cubic LaTiO3 (space group Pm-3m)
functional: r2SCAN+U
Raman efficiency (strongest line): 0 ×10⁻⁹ per cm per sr
total Raman scattering efficiency S: 0 ×10⁻⁹ per cm per sr

α-BiBr (space group C2/m)
functional: r2SCAN+rVV10
one-dimensional rms displacement of Bi atoms at 0 K: 0.039 Å
one-dimensional rms displacement of Br atoms at 0 K: 0.054 Å

Bi2ZnPdO6 (space group R3), CB electrons
functional: r2SCAN + SOC
remark: The undoped crystal's own electrons and holes change the coefficient by 10 μV/K or more up to 10¹⁹ per cm³ at 900 K, and the second set's often at heavier doping and lower temperature too. Those values hang on the gap, and on giving electrons and holes the same relaxation time. r2SCAN usually makes a gap too narrow. HSE06 gives these bands a gap of 1.74 eV
maximum power factor per unit relaxation time (PF/τ) at 300 K: 10 ×10¹⁰ W/(m K² s)
maximum power factor per unit relaxation time (PF/τ) at 600 K: 26 ×10¹⁰ W/(m K² s)
maximum power factor per unit relaxation time (PF/τ) at 900 K: 42 ×10¹⁰ W/(m K² s)

MgF2 (space group Pa-3)
functional: hybrid DFT (HSE06)
ε_inf: 2.01
refraction index: 1.42
Δn: 0.000
sub-gap reflectivity R: 0.030
optical polarizability: 1.81 Å³ per formula unit
lab value: MgF2 (P42/mnm): refractive index = 1.38 (approximate), size of the birefringence = 0.012 (single crystal, green light, optically positive); MgF2 (rutile, P42/mnm): electronic permittivity = 1.91